We ran r2SCAN on Sc₄Ag₂InGa (No. 166) and found that its ε″ (interband, 0.5 eV) is 74, its ε″ (interband, 0.75 eV) is 25, its ε″ (interband, 1 eV) is 19, its ε″ (interband, 1.25 eV) is 18, its ε″ (interband, 1.5 eV) is 18 and its ε″ (interband, 2 eV) is 15.
When Sc₅NiRh₄ (No. 123) is calculated with r2SCAN, the ε″ (interband, 0.5 eV) is 92, the ε″ (interband, 0.75 eV) is 45, the ε″ (interband, 1 eV) is 30, the ε″ (interband, 1.25 eV) is 22, the ε″ (interband, 1.5 eV) is 15 and the ε″ (interband, 2 eV) is 9.1.
When Ba₃Au₂Sb₂ (No. 12) is calculated with r2SCAN+rVV10, the ε″ (interband, 3 eV) is 10 and the ε″ (interband, 5 eV) is 7.2.
When Sc₅HfN₆ (No. 12) is calculated with r2SCAN, the ε″ (interband, 0.5 eV) is 1.1, the ε″ (interband, 0.75 eV) is 0.31, the ε″ (interband, 1 eV) is 0.14, the ε″ (interband, 1.25 eV) is 0.08, the ε″ (interband, 1.5 eV) is 0.05 and the ε″ (interband, 2 eV) is 0.02.
When NbPtCu4 (F-43m) is calculated with r2SCAN, the ε″ (interband, 3 eV) is 24 and the ε″ (interband, 5 eV) is 8.0.
When YRh₅In₄ (No. 123) is calculated with r2SCAN, the ε″ (interband, 0.5 eV) is 43, the ε″ (interband, 0.75 eV) is 36, the ε″ (interband, 1 eV) is 31, the ε″ (interband, 1.25 eV) is 22, the ε″ (interband, 1.5 eV) is 18 and the ε″ (interband, 2 eV) is 16.
When BaSr₂Au₉ (No. 166) is calculated with r2SCAN, the ε″ (interband, 3 eV) is 6.3 and the ε″ (interband, 5 eV) is 5.0.
When HgSbAs (P3m1) is calculated with r2SCAN+rVV10, the ε″ (interband, 3 eV) is 16 and the ε″ (interband, 5 eV) is 4.3.
We ran r2SCAN on BaMg₅ (No. 216) and found that its ε″ (interband, 0.5 eV) is 103, its ε″ (interband, 0.75 eV) is 43, its ε″ (interband, 1 eV) is 58, its ε″ (interband, 1.25 eV) is 39, its ε″ (interband, 1.5 eV) is 28 and its ε″ (interband, 2 eV) is 12.
When SrAlP (No. 62) is calculated with r2SCAN, the ε″ (interband, 3 eV) is 13 and the ε″ (interband, 5 eV) is 9.0.
We ran r2SCAN on Hf₂ZrIrN (No. 63) and found that its ε″ (interband, 0.5 eV) is 50, its ε″ (interband, 0.75 eV) is 39, its ε″ (interband, 1 eV) is 30, its ε″ (interband, 1.25 eV) is 25, its ε″ (interband, 1.5 eV) is 26 and its ε″ (interband, 2 eV) is 17.
We ran r2SCAN on Mg₄Sn₂Bi (No. 11) and found that its ε″ (interband, 3 eV) is 16 and its ε″ (interband, 5 eV) is 3.7.
We ran r2SCAN+rVV10 on Ba₂SrSn₂As₄ (No. 12) and found that its ε″ (interband, 3 eV) is 12 and its ε″ (interband, 5 eV) is 9.0.
We ran r2SCAN+rVV10 on La2AlSe (Cmcm) and found that its ε″ (interband, 3 eV) is 5.5 and its ε″ (interband, 5 eV) is 7.9.
We ran r2SCAN on CaNi₂Si (No. 63) and found that its ε″ (interband, 3 eV) is 7.1 and its ε″ (interband, 5 eV) is 3.7.
When Nb₃SiN (No. 63) is calculated with r2SCAN, the ε″ (interband, 0.5 eV) is 76, the ε″ (interband, 0.75 eV) is 54, the ε″ (interband, 1 eV) is 50, the ε″ (interband, 1.25 eV) is 39, the ε″ (interband, 1.5 eV) is 30 and the ε″ (interband, 2 eV) is 23.
We ran r2SCAN on Ba3Cu2Ag4 (C2/m) and found that its ε″ (interband, 0.5 eV) is 27, its ε″ (interband, 0.75 eV) is 27, its ε″ (interband, 1 eV) is 17, its ε″ (interband, 1.25 eV) is 18, its ε″ (interband, 1.5 eV) is 23 and its ε″ (interband, 2 eV) is 12.
We ran r2SCAN on Ta₃NiAl₂N (No. 227) and found that its ε″ (interband, 0.5 eV) is 71, its ε″ (interband, 0.75 eV) is 51, its ε″ (interband, 1 eV) is 45, its ε″ (interband, 1.25 eV) is 26, its ε″ (interband, 1.5 eV) is 20 and its ε″ (interband, 2 eV) is 21.
When Ca₄Ag₂ZnIn (No. 166) is calculated with r2SCAN, the ε″ (interband, 3 eV) is 7.9 and the ε″ (interband, 5 eV) is 3.9.
We ran r2SCAN on Zr₃Ni₂₀B₆ (No. 225) and found that its ε″ (interband, 3 eV) is 15 and its ε″ (interband, 5 eV) is 7.5.
We ran r2SCAN+rVV10 on La6SeS5 (C2/m) and found that its ε″ (interband, 3 eV) is 2.3 and its ε″ (interband, 5 eV) is 4.3.
When Y₅HfSb₆ (No. 12) is calculated with r2SCAN+rVV10, the ε″ (interband, 3 eV) is 12 and the ε″ (interband, 5 eV) is 11.
When CaSc₂Pt₂ (No. 139) is calculated with r2SCAN, the ε″ (interband, 0.5 eV) is 49, the ε″ (interband, 0.75 eV) is 34, the ε″ (interband, 1 eV) is 19, the ε″ (interband, 1.25 eV) is 17, the ε″ (interband, 1.5 eV) is 16 and the ε″ (interband, 2 eV) is 13.
When Mo₅Ge₃ (No. 140) is calculated with r2SCAN, the ε″ (interband, 3 eV) is 21 and the ε″ (interband, 5 eV) is 12.